Formula & Space group & System & Method & Remark & Result \\
\hline
ordered Ba0.75Sr0.25Ag2As2 & I4/mmm & - & r2SCAN & - & mean density of states in a window of roughly ±0.4 eV centred on EF 0.306 states/eV per atom \\
NiCoB & Fmmm & - & PBEsol & doubtful: the average over energy may be far from the value at the Fermi level itself, and can even change the other way & mean density of states in a window of roughly ±0.4 eV centred on EF 0.878 states/eV per atom; spin polarization around the Fermi energy -17.01 % \\
beta-NiH & - & - & r2SCAN+rVV10 & - & mean density of states in a window of roughly ±0.4 eV centred on EF 0.460 states/eV per atom \\
Ge7C & P-43m & - & PBE & - & mean density of states in a window of roughly ±0.4 eV centred on EF 0.131 states/eV per atom; modulus of rigidity (Hill average) 48.97 GPa; Hill-averaged Young's modulus 119.7 GPa; highest Gamma-point phonon wavenumber of the calculated cell 472.9 cm^-1; enthalpy of mixing ΔH_mix with respect to pure Fd-3m carbon and Fd-3m germanium 304.3 meV per atom; ν_VRH 0.222 \\
PtCoSi4 & R-3m & substitutional Fe on the Co site (Fe_Co), site fraction 1/4 & r2SCAN & - & mean density of states in a window of roughly ±0.4 eV centred on EF 0.231 states/eV per atom \\
hexagonal WC & P-6m2 & F substituting for C, 1 in 18 & r2SCAN+rVV10 & - & mean density of states in a window of roughly ±0.4 eV centred on EF 0.187 states/eV per atom \\
Ni2CoSi6 & Immm & neutral antisite Co on the Ni sublattice (Co_Ni), calculated in a cell of 36 atoms & SCAN & - & mean density of states in a window of roughly ±0.4 eV centred on EF 0.153 states/eV per atom \\
Mo2TaTiSi8 & C222 & neutral H in an interstitial position (H_i), calculated in a cell of 24 atoms & r2SCAN & - & mean density of states in a window of roughly ±0.4 eV centred on EF 0.338 states/eV per atom \\
Al3Mo3Si2Ge & C2 & - & PBEsol & - & mean density of states in a window of roughly ±0.4 eV centred on EF 0.456 states/eV per atom; mixing enthalpy with respect to P3212 MoAlGe and P3212 MoAlSi 2.656 meV per atom \\
Ag & Fm-3m & Fe substituting for Ag, 6.25% Fe & PBE & - & mean density of states in a window of roughly ±0.4 eV centred on EF 0.451 states/eV per atom; spin polarization around the Fermi energy -39.91 %; total magnetic moment per cell 2.887 Bohr magnetons; max. atomic spin moment ms 3.071 Bohr magnetons \\
ordered Cs0.5Rb0.5SbO3 & Fm-3m & substitutional Sn on the Sb site (Sn_Sb), 25% Sn substitution & PBEsol & - & mean density of states in a window of roughly ±0.4 eV centred on EF 0.344 states/eV per atom \\
Zr2CN & P4/mmm & - & PBEsol & - & mean density of states in a window of roughly ±0.4 eV centred on EF 0.240 states/eV per atom \\
VTaN2 & P-6 & - & vdW-DF-cx & doubtful & mean density of states in a window of roughly ±0.4 eV centred on EF 0.251 states/eV per atom \\
alpha-SnO & - & substitutional F on the O site (F_O), site fraction 1/16 & LDA & - & mean density of states in a window of roughly ±0.4 eV centred on EF 0.068 states/eV per atom \\
ZrTiSi2 & Pmc21 & - & PBE & - & mean density of states in a window of roughly ±0.4 eV centred on EF 0.371 states/eV per atom \\
NbTa5N6 & Pm & - & PBE & - & mean density of states in a window of roughly ±0.4 eV centred on EF 0.113 states/eV per atom \\
Nb2TaCN2 & Imm2 & substitutional Hf on the Nb site (Hf_Nb) (site 2 of 2), ε_biaxial = +1.5%, strain plane (001) in the ordered-cell basis, Hf doping level 25% & r2SCAN & - & mean density of states in a window of roughly ±0.4 eV centred on EF 0.336 states/eV per atom \\
Ti4C3N & R-3m & neutral N vacancy defect (Vac_N), calculated in a cell of 32 atoms & PBEsol & - & mean density of states in a window of roughly ±0.4 eV centred on EF 0.233 states/eV per atom \\
HfMoCN & P3m1 & Sn substituting for Hf, 1 in 9 & PBEsol & doubtful: the average over energy may be far from the value at the Fermi level itself, and can even change the other way & mean density of states in a window of roughly ±0.4 eV centred on EF 0.363 states/eV per atom \\
Ta & Im-3m & - & WC & - & mean density of states in a window of roughly ±0.4 eV centred on EF 1.318 states/eV per atom \\
ordered Sn0.2Ge0.8 & Cm & substitutional As on the Sn site (As_Sn) (site 2 of 2), site fraction 1/6 & LDA & - & mean density of states in a window of roughly ±0.4 eV centred on EF 0.129 states/eV per atom \\
WMoN2 & P3m1 & B substituting for N (site 3 of 4), 25% B & WC & - & mean density of states in a window of roughly ±0.4 eV centred on EF 0.335 states/eV per atom \\
InAl2N2P & P3m1 & neutral N vacancy (next to 3 Al and 1 In), 24-atom cell & PBEsol & - & mean density of states in a window of roughly ±0.4 eV centred on EF 0.178 states/eV per atom \\
Al3Ni & Pnma & - & PBEsol & - & mean density of states in a window of roughly ±0.4 eV centred on EF 0.277 states/eV per atom \\